With r²SCAN, we obtain for an O atom (bonded to 3 In and 1 Zn; 3.11 Å from the defect) at interstitial H (charge -1; as H on metal; nearest metals Zn at 1.6 Å, Zn at 2.4 Å, In at 2.7 Å, In at 3.3 Å and In at 3.4 Å) in amorphous indium zinc oxide with an atomic In:Zn ratio of 2:1 (remark: not checked against measurements; a learned potential made the glass; usually not the lowest form at this charge; without the cell's charged background, about 0.2 eV higher per unit of positive charge; with the core hole its sign may differ) an initial-state O 1s binding-energy shift (relative to its element's mean in the defect-free film) of -0.08 eV and an initial-state O 1s binding-energy shift (relative to the same atom without the defect) of -0.09 eV.
Calculations on an O atom (bonded to 4 In; 3.12 Å from the defect) at an O vacancy (charge 0; the missing O was bonded to 2 In and 2 Zn; nearest metals In at 1.7 Å, Zn at 1.7 Å, In at 2.4 Å, Zn at 2.7 Å and Zn at 3.1 Å) in amorphous phase of In-Ga-Zn-O with 5:1:6 cation stoichiometry with r²SCAN (remark: not checked against measurements; a learned potential made the glass; with the core hole its sign may differ) yield an initial-state O 1s binding-energy shift (relative to its element's mean in the defect-free film) of -0.14 eV and an initial-state O 1s binding-energy shift (relative to the same atom without the defect) of 0.07 eV.
With r²SCAN, we obtain for an O atom (bonded to 1 In, 1 Ga and 2 Zn; 3.80 Å from the defect) at an O vacancy (charge +2; the missing O was bonded to 3 Ga; nearest metals Ga at 1.6 Å, Ga at 2.1 Å, Ga at 2.7 Å, Ga at 2.7 Å and In at 3.2 Å) in a-InGaZnO4 (cooling rate 3 K/ps) (remark: not checked against measurements; a learned potential made the glass; includes a lasting rearrangement of the glass; without the cell's charged background, about 0.2 eV higher per unit of positive charge; with the core hole its sign may differ) an initial-state O 1s binding-energy shift (relative to its element's mean in the defect-free film) of 0.23 eV and an initial-state O 1s binding-energy shift (relative to the same atom without the defect) of -0.03 eV.
Calculations on an O atom (bonded to 3 In and 1 Ga; 2.49 Å from the defect) at an O vacancy (charge +2; the missing O was bonded to 2 In and 1 Ga; nearest metals Ga at 2.0 Å, In at 2.2 Å, In at 2.6 Å, In at 3.0 Å and Ga at 3.4 Å) in amorphous indium gallium oxide with an atomic In:Ga ratio of 2:1 with r²SCAN (remark: not checked against measurements; a learned potential made the glass; without the cell's charged background, about 0.2 eV higher per unit of positive charge; with the core hole its sign may differ) yield an initial-state O 1s binding-energy shift (relative to its element's mean in the defect-free film) of 0.38 eV and an initial-state O 1s binding-energy shift (relative to the same atom without the defect) of 0.16 eV.
Calculations on an O atom (bonded to 1 In and 3 Zn; 3.83 Å from the defect) at an O vacancy (charge +2; the missing O was bonded to 2 In, 1 Ga and 1 Zn; nearest metals Zn at 2.0 Å, Ga at 2.5 Å, In at 2.6 Å, In at 2.7 Å and Ga at 2.8 Å) in amorphous phase of In-Ga-Zn-O with 2:1:2 cation stoichiometry with r²SCAN (remark: not checked against measurements; a learned potential made the glass; without the cell's charged background, about 0.2 eV higher per unit of positive charge; with the core hole its sign may differ) yield an initial-state O 1s binding-energy shift (relative to its element's mean in the defect-free film) of -0.13 eV and an initial-state O 1s binding-energy shift (relative to the same atom without the defect) of 0.14 eV.
With r²SCAN, we obtain for an O atom (bonded to 2 Ga and 1 Zn; 3.78 Å from the defect) at interstitial H (charge -1; as a hydroxyl; nearest metals Ga at 2.5 Å, Zn at 2.5 Å, Ga at 2.5 Å, Ga at 2.7 Å and Ga at 2.8 Å) in amorphous gallium zinc oxide with an atomic Ga:Zn ratio of 2:1 (remark: not checked against measurements; a learned potential made the glass; metals trap two of the electrons; without the cell's charged background, about 0.2 eV higher per unit of positive charge; with the core hole its sign may differ) an initial-state O 1s binding-energy shift (relative to its element's mean in the defect-free film) of -0.11 eV and an initial-state O 1s binding-energy shift (relative to the same atom without the defect) of -0.23 eV.
Calculations on an O atom (bonded to 2 In and 1 Ga; 3.46 Å from the defect) at an O vacancy holding one H (charge -1; as H on metal; the missing O was bonded to 1 In and 2 Ga; nearest metals Ga at 1.7 Å, Ga at 1.9 Å, In at 2.2 Å, In at 3.2 Å and Ga at 3.5 Å) in amorphous indium gallium oxide with an atomic In:Ga ratio of 1:2 with r²SCAN (remark: not checked against measurements; a learned potential made the glass; the structure isn't a minimum in HSE06; metals trap two of the electrons, and in HSE06 such forms are almost never as stable as charge +1; without the cell's charged background, about 0.2 eV higher per unit of positive charge; with the core hole its sign may differ) yield an initial-state O 1s binding-energy shift (relative to its element's mean in the defect-free film) of -0.79 eV and an initial-state O 1s binding-energy shift (relative to the same atom without the defect) of 0.03 eV.
With r²SCAN, we obtain for an O atom (bonded to 1 Ga and 2 Zn; 3.12 Å from the defect) at an O vacancy (charge +2; the missing O was bonded to 2 Ga and 1 Zn; nearest metals Ga at 1.8 Å, Zn at 2.5 Å, Ga at 2.6 Å, Ga at 2.7 Å and Ga at 3.4 Å) in amorphous gallium zinc oxide with an atomic Ga:Zn ratio of 1:1 (remark: not checked against measurements; a learned potential made the glass; includes a lasting rearrangement of the glass; without the cell's charged background, about 0.2 eV higher per unit of positive charge; with the core hole its sign may differ) an initial-state O 1s binding-energy shift (relative to its element's mean in the defect-free film) of -0.24 eV and an initial-state O 1s binding-energy shift (relative to the same atom without the defect) of -0.11 eV.
With r²SCAN, we obtain for an O atom (bonded to 2 In and 1 Ga; 3.75 Å from the defect) at an O vacancy with one H 4.3 Å away (charge -1; as H on metal; the missing O was bonded to 2 In and 2 Zn; the metals nearest to the vacant site are In at 1.7 Å, Zn at 1.9 Å, Zn at 2.0 Å, Zn at 2.6 Å and Zn at 3.3 Å) in amorphous phase of In-Ga-Zn-O with 1:1:2 cation stoichiometry (remark: not checked against measurements; a learned potential made the glass; it may ionize in a larger cell; metals trap two of the electrons, and in HSE06 such forms are almost never as stable as charge +1; includes a lasting rearrangement of the glass; without the cell's charged background, about 0.2 eV higher per unit of positive charge; with the core hole its sign may differ) an initial-state O 1s binding-energy shift (relative to its element's mean in the defect-free film) of -0.31 eV and an initial-state O 1s binding-energy shift (relative to the same atom without the defect) of -0.05 eV.
Calculations on an O atom (bonded to 1 In, 1 Ga and 2 Zn; 3.00 Å from the defect) at an O vacancy holding two H (charge +2; as one H on metal and a hydroxyl; the missing O was bonded to 1 In, 1 Ga and 1 Zn; nearest metals Zn at 1.9 Å, Ga at 2.1 Å, In at 2.9 Å, Ga at 3.3 Å and Ga at 3.3 Å) in amorphous phase of In-Ga-Zn-O with 1:2:1 cation stoichiometry with r²SCAN (remark: not checked against measurements; a learned potential made the glass; without the cell's charged background, about 0.2 eV higher per unit of positive charge; with the core hole its sign may differ) yield an initial-state O 1s binding-energy shift (relative to its element's mean in the defect-free film) of 0.04 eV and an initial-state O 1s binding-energy shift (relative to the same atom without the defect) of -0.10 eV.
With r²SCAN, we obtain for an O atom (bonded to 3 Ga; 2.68 Å from the defect) at an O vacancy holding two H (charge 0; as two H on metals; the missing O was bonded to 3 Ga; nearest metals Ga at 1.8 Å, Ga at 1.9 Å, Ga at 2.0 Å, Ga at 2.8 Å and Ga at 3.2 Å) in Ga2O3 with an amorphous structure (remark: not checked against measurements; a learned potential made the glass; with the core hole its sign may differ) an initial-state O 1s binding-energy shift (relative to its element's mean in the defect-free film) of 0.09 eV and an initial-state O 1s binding-energy shift (relative to the same atom without the defect) of 0.19 eV.
With r²SCAN, we obtain for an O atom (bonded to 3 Ga; 3.16 Å from the defect) at an O vacancy holding one H (charge +1; as H on metal; the missing O was bonded to 3 Ga; nearest metals Ga at 2.0 Å, Ga at 2.1 Å, Ga at 2.2 Å, In at 3.5 Å and In at 3.7 Å) in amorphous indium gallium oxide with an atomic In:Ga ratio of 1:5 (remark: not checked against measurements; a learned potential made the glass; without the cell's charged background, about 0.2 eV higher per unit of positive charge; with the core hole its sign may differ) an initial-state O 1s binding-energy shift (relative to its element's mean in the defect-free film) of 0.27 eV and an initial-state O 1s binding-energy shift (relative to the same atom without the defect) of 0.22 eV.